Within r2SCAN+rVV10, LaAgTe₂ (P2/m, no. 10) is found to have a bulk modulus B0 of 38 GPa.
MgHgSe₂ (I4̄2d, no. 122) was studied in r²SCAN, where its bulk modulus B0 equals 49 GPa.
Within GGA-PBEsol, DyAg₂In (Fm3̄m, no. 225) is found to have a ρ_calc of 10.13 g/cm^3, an energy above the lowest-energy combination of other phases of -39 meV/atom and an electronic DOS g(EF) of 0.34 per eV per atom.
Ba₂InNbO₆ (Fm3̄m, no. 225) was studied in derived from HSE06, and from the study of doping limits (r2SCAN, against HSE06's band edges), where its energy span from the hole-doping limit to the electron-doping limit equals 2.82 eV.